{"compound": "(010) ordered Zr0.4Ti0.6C surface", "space_group": "Immm, no. 71", "system": "8.9 Å film", "method": "PBEsol", "work function [eV]": 4.26}
{"compound": "(10-11) Ir3Cu2 surface", "space_group": "R-3m, no. 166", "system": "6.9 Å film", "method": "r²SCAN", "density of states within about 0.2 eV of the Fermi level [states/eV per atom]": 1.018}
{"compound": "NbAsSe", "space_group": "Immm, no. 71", "method": "PBEsol+DMFT", "largest lasting moment of a d shell in the paramagnet [μB]": 0.140, "largest instantaneous moment of a d shell [μB]": 1.690, "mass enhancement of the quasiparticles": 1.089}
{"compound": "ScAuGa", "space_group": "P-6m2, no. 187", "system": "neutral Au on the Sc site (site 2 of 2), 36-atom cell", "method": "PBEsol", "density of states within about 0.4 eV of the Fermi level [states/eV per atom]": 0.512}
{"compound": "TaWMo2Se8", "space_group": "Cm, no. 8", "system": "neutral Mo on the Se site (site 8 of 8), 24-atom cell, from the pure elements", "method": "PET-OMat-S (machine-learned potential)", "remark": "doubtful: it includes the strain energy of another functional's geometry", "defect formation energy [eV]": 4.14}
{"compound": "Sc3ZrO", "space_group": "Cm, no. 8", "method": "vdW-DF", "density of states within about 0.4 eV of the Fermi level [states/eV per atom]": 1.119}
{"compound": "Y6RhZn", "space_group": "C2/m, no. 12", "system": "neutral Zn vacancy defect, 32-atom cell, from the pure elements", "method": "PBEsol", "defect formation energy [eV]": 0.66}
{"compound": "(10-10) Rb2LiTiCl6 surface", "space_group": "P-3m1, no. 164", "system": "18.1 Å film", "method": "HSE12s", "net moment [μB per atom]": 0.10}
{"compound": "Fe6CoPd3Ni2", "space_group": "P4mm", "system": "Cu substituting for Pd (site 3 of 3), 16.7% Cu", "method": "LDA", "density of states within about 0.4 eV of the Fermi level [states/eV per atom]": 1.012, "spin polarisation near the Fermi level [%]": -54.46, "net spin moment of the cell [μB]": 39.91, "largest spin moment on one atom [μB]": 2.746}
{"compound": "Sn3PtS4Se4", "space_group": "P3m1", "system": "Sb substituting for Sn (site 1 of 3), 1 in 9", "method": "HSE06", "calculated widest gap near the Fermi level [eV]": 0.570, "calculated gap between filled and empty levels [eV]": 0.000}
{"compound": "rhombohedral BTO", "method": "DD-PBE0", "calculated widest gap near the Fermi level [eV]": 3.926, "calculated gap between filled and empty levels [eV]": 3.926, "observed": "BaTiO3 (perovskite, P4mm): band gap = 3.3 eV (approximate)"}
{"compound": "In3GaSe2S2", "space_group": "P3m1, no. 156", "method": "rVV10", "calculated gap between filled and empty levels [eV]": 0.179}